* amorphous gallium-zinc oxide (5:1 Ga:Zn), O atom (bonded to 1 Ga and 2 Zn; 3.57 Å from the defect) at an O vacancy (charge +2; the missing O was bonded to 2 Ga and 1 Zn; nearest metals Ga at 2.0 Å, Ga at 2.1 Å, Zn at 2.5 Å, Ga at 3.6 Å and Zn at 3.7 Å): r2SCAN meta-GGA (remark: not checked against measurements; a learned potential made the glass; without the cell's charged background, about 0.2 eV higher per unit of positive charge; with the core hole its sign may differ) initial-state ΔBE(O 1s) vs. the O mean in the defect-free film -0.29 eV, O 1s binding energy shift without final-state effects, relative to the same atom in the absence of the defect 0.10 eV
* amorphous multicomponent oxide with In, Ga and Zn cations in a mole ratio of 2:3:1, O atom (bonded to 1 In and 2 Ga; 1.50 Å from the defect) at interstitial H (charge -1; as a hydroxyl; nearest metals Ga at 2.3 Å, Ga at 2.4 Å, In at 2.7 Å, In at 2.8 Å and In at 3.0 Å): r2SCAN meta-GGA (remark: not checked against measurements; a learned potential made the glass; metals trap two of the electrons, and in HSE06 such forms are almost never as stable as charge +1; includes a lasting rearrangement of the glass; without the cell's charged background, about 0.2 eV higher per unit of positive charge; with the core hole its sign may differ) initial-state ΔBE(O 1s) vs. the O mean in the defect-free film -0.31 eV, O 1s binding energy shift without final-state effects, relative to the same atom in the absence of the defect 0.47 eV
* amorphous Ga2O3 (a-Ga2O3), O atom (bonded to 3 Ga; 2.81 Å from the defect) at an O vacancy holding two H (charge +2; as one H on metal and a hydroxyl; the missing O was bonded to 3 Ga; nearest metals Ga at 1.9 Å, Ga at 2.3 Å, Ga at 2.5 Å, Ga at 2.7 Å and Ga at 2.9 Å): r2SCAN meta-GGA (remark: not checked against measurements; a learned potential made the glass; without the cell's charged background, about 0.2 eV higher per unit of positive charge; with the core hole its sign may differ) initial-state ΔBE(O 1s) vs. the O mean in the defect-free film 0.32 eV, O 1s binding energy shift without final-state effects, relative to the same atom in the absence of the defect 0.02 eV
* amorphous gallium-zinc oxide (2:1 Ga:Zn), O atom (bonded to 1 Ga and 2 Zn; 3.90 Å from the defect) at an O vacancy holding one H (charge -1; as H on metal; the missing O was bonded to 2 Ga and 2 Zn; nearest metals Ga at 1.8 Å, Zn at 2.1 Å, Zn at 2.1 Å, Ga at 2.4 Å and Ga at 3.3 Å): r2SCAN meta-GGA (remark: not checked against measurements; a learned potential made the glass; metals trap two of the electrons; includes a lasting rearrangement of the glass; without the cell's charged background, about 0.2 eV higher per unit of positive charge; with the core hole its sign may differ) initial-state ΔBE(O 1s) vs. the O mean in the defect-free film -0.42 eV, O 1s binding energy shift without final-state effects, relative to the same atom in the absence of the defect -0.50 eV
* amorphous InGaZnO4 (cooled at 270 K/ps), O atom (bonded to 1 In and 2 Zn; 3.03 Å from the defect) at interstitial H (charge -1; as a hydroxyl; nearest metals In at 2.4 Å, In at 2.6 Å, Zn at 2.6 Å, Zn at 2.8 Å and Ga at 2.9 Å): r2SCAN meta-GGA (remark: not checked against measurements; a learned potential made the glass; it may ionize in a larger cell; metals trap two of the electrons, and in HSE06 such forms are almost never as stable as charge +1; includes a lasting rearrangement of the glass; without the cell's charged background, about 0.2 eV higher per unit of positive charge; with the core hole its sign may differ) initial-state ΔBE(O 1s) vs. the O mean in the defect-free film -0.34 eV, O 1s binding energy shift without final-state effects, relative to the same atom in the absence of the defect -0.14 eV
* amorphous multicomponent oxide with In, Ga and Zn cations in a mole ratio of 1:4:1, O atom (bonded to 3 Ga and 1 Zn; 2.68 Å from the defect) at an O vacancy (charge +2; the missing O was bonded to 1 In, 1 Ga and 1 Zn; nearest metals Zn at 2.2 Å, In at 2.4 Å, Ga at 2.7 Å, Ga at 3.2 Å and Ga at 3.8 Å): r2SCAN meta-GGA (remark: not checked against measurements; a learned potential made the glass; without the cell's charged background, about 0.2 eV higher per unit of positive charge; with the core hole its sign may differ) initial-state ΔBE(O 1s) vs. the O mean in the defect-free film 0.72 eV, O 1s binding energy shift without final-state effects, relative to the same atom in the absence of the defect 0.48 eV
* amorphous indium-zinc oxide (5:1 In:Zn), O atom (bonded to 4 In; 3.84 Å from the defect) at interstitial H (charge -1; as H on metal; nearest metals In at 1.8 Å, In at 1.9 Å, In at 2.1 Å, Zn at 3.1 Å and In at 3.4 Å): r2SCAN meta-GGA (remark: not checked against measurements; a learned potential made the glass; the structure isn't a minimum in HSE06; usually not the lowest form at this charge; without the cell's charged background, about 0.2 eV higher per unit of positive charge; with the core hole its sign may differ) initial-state ΔBE(O 1s) vs. the O mean in the defect-free film -0.30 eV, O 1s binding energy shift without final-state effects, relative to the same atom in the absence of the defect -0.05 eV
* amorphous multicomponent oxide with In, Ga and Zn cations in a mole ratio of 3:2:1, O atom (neighbours Ga at 1.88 Å (which has 4 O), Ga at 1.88 Å (4 O), Ga at 2.05 Å (5 O)), defect-free, quenched sample 3: r2SCAN meta-GGA (remark: not checked against measurements; a learned potential made the glass) initial-state ΔBE(O 1s) vs. the O mean in the defect-free film 0.27 eV
* amorphous gallium-zinc oxide (1:5 Ga:Zn), O atom (bonded to 1 Ga and 3 Zn; 3.02 Å from the defect) at interstitial H (charge +1; as a hydroxyl; nearest metals Zn at 2.4 Å, Zn at 2.5 Å, Zn at 2.5 Å, Zn at 2.6 Å and Zn at 2.8 Å): r2SCAN meta-GGA (remark: not checked against measurements; a learned potential made the glass; includes a lasting rearrangement of the glass; without the cell's charged background, about 0.2 eV higher per unit of positive charge; with the core hole its sign may differ) initial-state ΔBE(O 1s) vs. the O mean in the defect-free film -0.01 eV, O 1s binding energy shift without final-state effects, relative to the same atom in the absence of the defect 0.03 eV
* amorphous multicomponent oxide with In, Ga and Zn cations in a mole ratio of 2:1:3, O atom (bonded to 1 In and 3 Zn; 2.76 Å from the defect) at two interstitial H from a split H2 (charge 0; as one H on metal and a hydroxyl; the metals nearest to either H are Zn at 1.7 Å, Zn at 1.8 Å, Zn at 2.2 Å, In at 2.6 Å and In at 2.8 Å): r2SCAN meta-GGA (remark: not checked against measurements; a learned potential made the glass; with the core hole its sign may differ) initial-state ΔBE(O 1s) vs. the O mean in the defect-free film 0.00 eV, O 1s binding energy shift without final-state effects, relative to the same atom in the absence of the defect -0.04 eV
* amorphous multicomponent oxide with In, Ga and Zn cations in a mole ratio of 3:1:2, O atom (bonded to 3 In and 1 Zn; 3.60 Å from the defect) at interstitial H (charge +1; as a hydroxyl; nearest metals Zn at 2.3 Å, Zn at 2.5 Å, Zn at 2.8 Å, Ga at 3.1 Å and Zn at 3.1 Å): r2SCAN meta-GGA (remark: not checked against measurements; a learned potential made the glass; without the cell's charged background, about 0.2 eV higher per unit of positive charge; with the core hole its sign may differ) initial-state ΔBE(O 1s) vs. the O mean in the defect-free film -0.03 eV, O 1s binding energy shift without final-state effects, relative to the same atom in the absence of the defect -0.17 eV
* amorphous In-Ga-Zn oxide (In:Ga:Zn = 4:1:1), O atom (bonded to 3 In and 1 Zn; 3.14 Å from the defect) at interstitial H (charge +1; as a hydroxyl; nearest metals Ga at 2.3 Å, Ga at 2.6 Å, In at 2.7 Å, Zn at 3.2 Å and In at 3.2 Å): r2SCAN meta-GGA (remark: not checked against measurements; a learned potential made the glass; without the cell's charged background, about 0.2 eV higher per unit of positive charge; with the core hole its sign may differ) initial-state ΔBE(O 1s) vs. the O mean in the defect-free film -0.08 eV, O 1s binding energy shift without final-state effects, relative to the same atom in the absence of the defect 0.03 eV
* amorphous multicomponent oxide with In, Ga and Zn cations in a mole ratio of 3:1:1, O atom (bonded to 2 In and 1 Ga; 3.62 Å from the defect) at an O vacancy with one H 3.6 Å away (charge -1; as H on metal; the missing O was bonded to 2 In and 1 Zn; the metals nearest to the vacant site are In at 1.6 Å, In at 2.1 Å, In at 2.2 Å, Zn at 2.6 Å and Zn at 3.1 Å): r2SCAN meta-GGA (remark: not checked against measurements; a learned potential made the glass; it may ionize in a larger cell; metals trap two of the electrons, and in HSE06 such forms are almost never as stable as charge +1; without the cell's charged background, about 0.2 eV higher per unit of positive charge; with the core hole its sign may differ) initial-state ΔBE(O 1s) vs. the O mean in the defect-free film -0.26 eV, O 1s binding energy shift without final-state effects, relative to the same atom in the absence of the defect 0.16 eV
* amorphous In-Ga oxide (In:Ga = 1:2), O atom (bonded to 2 In and 1 Ga; 3.99 Å from the defect) at an O vacancy (charge +2; the missing O was bonded to 2 In and 1 Ga; nearest metals Ga at 2.0 Å, In at 2.1 Å, In at 2.5 Å, In at 3.0 Å and In at 3.2 Å): r2SCAN meta-GGA (remark: not checked against measurements; a learned potential made the glass; without the cell's charged background, about 0.2 eV higher per unit of positive charge; with the core hole its sign may differ) initial-state ΔBE(O 1s) vs. the O mean in the defect-free film -0.29 eV, O 1s binding energy shift without final-state effects, relative to the same atom in the absence of the defect 0.02 eV
* amorphous multicomponent oxide with In, Ga and Zn cations in a mole ratio of 1:3:6, O atom (bonded to 1 In, 1 Ga and 1 Zn; 1.97 Å from the defect) at interstitial H (charge +1; as a hydroxyl; nearest metals Zn at 2.4 Å, Zn at 2.4 Å, Zn at 2.6 Å, Ga at 2.8 Å and Zn at 2.8 Å): r2SCAN meta-GGA (remark: not checked against measurements; a learned potential made the glass; includes a lasting rearrangement of the glass; without the cell's charged background, about 0.2 eV higher per unit of positive charge; with the core hole its sign may differ) initial-state ΔBE(O 1s) vs. the O mean in the defect-free film 0.08 eV, O 1s binding energy shift without final-state effects, relative to the same atom in the absence of the defect 0.27 eV
* amorphous indium-gallium oxide (1:5 In:Ga), O atom (bonded to 1 In and 2 Ga; 2.56 Å from the defect) at an O vacancy (charge +2; the missing O was bonded to 3 Ga; nearest metals Ga at 2.1 Å, Ga at 2.3 Å, Ga at 2.7 Å, Ga at 2.7 Å and Ga at 3.8 Å): r2SCAN meta-GGA (remark: not checked against measurements; a learned potential made the glass; without the cell's charged background, about 0.2 eV higher per unit of positive charge; with the core hole its sign may differ) initial-state ΔBE(O 1s) vs. the O mean in the defect-free film -0.01 eV, O 1s binding energy shift without final-state effects, relative to the same atom in the absence of the defect 0.45 eV